Computed values

compound; functional; remark; result
cubic TaC (100) deposited on hexagonal TaB₂ (10-12); r²SCAN+rVV10; -; "work of separation W_sep 3.52 J/m2; shortest nearest-neighbour distance across the interface 2.13 Å; work function of TaC minus that of TaB₂ -0.498 eV"
orthorhombic K₂Se₃ (010) deposited on tetragonal BaO₂ (001); r²SCAN+rVV10; -; "work of separation W_sep 0.458 J/m2; shortest nearest-neighbour distance across the interface 2.52 Å; interface dipole -0.626 eV"
WC-type MoP (10-10) deposited on cubic MgSe₂ (100); r²SCAN+rVV10; this method failed a lab check: work of separation; work of separation W_sep 0.670 J/m2
orthorhombic MoP₂ (111) deposited on orthorhombic BaSiO₃ (001); r²SCAN+rVV10; this method failed a lab check: work of separation; work of separation W_sep 0.745 J/m2
P-421c Pd4Se(100) on Pm-3m LaAlO3(110); r²SCAN+rVV10; this method failed a lab check: work of separation; work of separation W_sep 1.54 J/m2
rhombohedral ZnTiO₃ (10-14) deposited on orthorhombic GdAlO₃ (100); r²SCAN+rVV10; -; "work of separation W_sep 2.13 J/m2; shortest nearest-neighbour distance across the interface 1.93 Å; interface dipole 0.207 eV"
NiAl(110) on C-ended WC(0001) (tungsten carbide structure); r²SCAN+rVV10; -; "work of separation W_sep 5.05 J/m2; W_ad (capped at 2γ_metal) 4.00 J/m2; angle of contact 0 degrees; interfacial separation 1.39 Å"
Fm-3m NbN(100) on P-4m2 AlInP2(100) [zincblende (110)]; r²SCAN+rVV10; this method failed a lab check: work of separation; work of separation W_sep 1.06 J/m2
P4/mmm Sr2Nb5O9(001) on Im-3m W(110); r²SCAN+rVV10; -; "work of separation W_sep 2.03 J/m2; shortest nearest-neighbour distance across the interface 2.33 Å; work function of Sr₂Nb₅O₉ minus that of W -2.11 eV"
hcp Er (10-10) deposited on β-WP₂ (010); r²SCAN+rVV10; -; "work of separation W_sep 3.16 J/m2; shortest nearest-neighbour distance across the interface 2.56 Å; work function of Er minus that of WP₂ -1.48 eV"
hexagonal Tb (10-11) deposited on orthorhombic GeS (100); r²SCAN+rVV10; this method failed a lab check: work of separation; work of separation W_sep 2.36 J/m2
bilayer CuC2NH2Br; r²SCAN+rVV10; -; "ideal work of separation 0.275 J/m2; interlayer shear force constant per unit area 13.5 GPa/nm; vertical distance between the layers' facing surface atoms 1.98 Å"
cubic KNiF₃ (110) deposited on orthorhombic YFeO₃ (001); r²SCAN+rVV10; -; "work of separation W_sep 2.19 J/m2; shortest nearest-neighbour distance across the interface 1.99 Å; interface dipole 0.436 eV"
tetragonal TaAs (103) deposited on rhombohedral NaYS₂ (0001); r²SCAN+rVV10; this method failed a lab check: work of separation; work of separation W_sep 0.339 J/m2
hexagonal Ta₄AlC₃ (0001) deposited on fcc Pt (111); r²SCAN+rVV10; -; "work of separation W_sep 6.02 J/m2; shortest nearest-neighbour distance across the interface 2.51 Å; work function of Ta₄AlC₃ minus that of Pt -0.919 eV"
α-Al (111) deposited on hexagonal Ti₂AlC (0001); r²SCAN+rVV10; -; "work of separation W_sep 3.67 J/m2; shortest nearest-neighbour distance across the interface 2.63 Å; work function of Al minus that of Ti₂AlC -0.723 eV"
P42/mnm FeGa3(001) on F-43m CdS(110), fit 2; r²SCAN+rVV10; -; "work of separation W_sep 0.994 J/m2; shortest nearest-neighbour distance across the interface 2.22 Å; interface dipole -0.441 eV"
orthorhombic HfSi₂ (001) deposited on C49 ZrSi₂ (001), fit 4; r²SCAN+rVV10; -; "work of separation W_sep 3.64 J/m2; shortest nearest-neighbour distance across the interface 2.38 Å; work function of HfSi₂ minus that of ZrSi₂ 0.0710 eV"
Ia-3 La2O3(110) on Fm-3m AgCl(110); r²SCAN+rVV10; -; "work of separation W_sep 1.11 J/m2; shortest nearest-neighbour distance across the interface 2.16 Å; interface dipole -2.92 eV"
β-KBiS₂ (10-14) deposited on rhombohedral GeTe (11-20), fit 2; r²SCAN+rVV10; -; "work of separation W_sep 0.422 J/m2; shortest nearest-neighbour distance across the interface 2.34 Å; interface dipole -0.968 eV"
cubic Li₂S (110) deposited on perovskite NdScO₃ (100); r²SCAN+rVV10; -; "work of separation W_sep 1.34 J/m2; shortest nearest-neighbour distance across the interface 1.95 Å; interface dipole 0.0714 eV"
Im-3m Na(110) on Fd-3m MgCu2(110); r²SCAN+rVV10; -; "work of separation W_sep 1.26 J/m2; shortest nearest-neighbour distance across the interface 2.83 Å; work function of Na minus that of MgCu₂ -1.27 eV"
tetragonal InGaSb₂ (100) [zincblende (110)] deposited on rhombohedral KLaO₂ (10-14); r²SCAN+rVV10; -; "work of separation W_sep 0.487 J/m2; shortest nearest-neighbour distance across the interface 2.12 Å; interface dipole 1.68 eV"
monoclinic CuAl (11-2) deposited on half-Heusler HoNiSb (110); r²SCAN+rVV10; this method failed a lab check: work of separation; work of separation W_sep 2.32 J/m2
cubic RbF (100) deposited on orthorhombic Ta₃N₅ (001); r²SCAN+rVV10; -; "work of separation W_sep 0.978 J/m2; shortest nearest-neighbour distance across the interface 2.07 Å; interface dipole -2.13 eV"
cubic ScPd₃ (110) deposited on fluorite ThO₂ (110), fit 2; r²SCAN+rVV10; this method failed a lab check: work of separation; work of separation W_sep 1.35 J/m2
Co (0001)/Ti-terminated Ti₂SC (0001) (211 MAX structure); r²SCAN+rVV10; -; "work of separation W_sep 4.61 J/m2; W_ad (capped at 2γ_metal) 4.61 J/m2; angle of contact 36.1 degrees; interfacial separation 2.23 Å"
C2/c Ta2O5(110) on Pnma MoO3(100); r²SCAN+rVV10; -; "work of separation W_sep 0.378 J/m2; shortest nearest-neighbour distance across the interface 2.24 Å; interface dipole 0.301 eV"
fcc Ni (111) deposited on hexagonal MoSe₂ (0001); r²SCAN+rVV10; this method failed a lab check: work of separation; work of separation W_sep 1.23 J/m2
orthorhombic ScAlN₂ (010) [wurtzite (10-10)] deposited on rhombohedral CaCO₃ (10-14), fit 2; r²SCAN+rVV10; -; "work of separation W_sep 1.82 J/m2; shortest nearest-neighbour distance across the interface 2.17 Å; interface dipole -1.23 eV"
orthorhombic LaScO₃ (111) deposited on α-BaCu₂S₂ (001); r²SCAN+rVV10; -; "work of separation W_sep 1.36 J/m2; shortest nearest-neighbour distance across the interface 1.89 Å; interface dipole -1.93 eV"
hexagonal BN (0001) deposited on β-TeO₃ (0001); r²SCAN+rVV10; -; "work of separation W_sep 0.275 J/m2; shortest nearest-neighbour distance across the interface 1.70 Å; interface dipole -2.20 eV"